Calculated properties

[WC] Na₂K₂AsCl in #31: formation enthalpy = -0.95 eV per atom
[mBJ] wurtzite aluminum nitride in #186, substitutional Si on the N site, 1 in every 18 substituted: net spin magnetic moment per cell = 1 μB, highest spin magnetic moment among all atomic sites = 0.248 μB
[PBE] Al₆Pt₃Ir in #156, neutral Pt vacancy (site 2 of 3), 30-atom cell, chemical potentials of the pure elements (remark: doubtful: it includes the strain energy of another functional's geometry): formation energy = 2.80 eV
[r²SCAN] NaPb3 in Pm-3m, (111) surface, 8.4 Å film: surface energy per unit area = 0.34 J m⁻²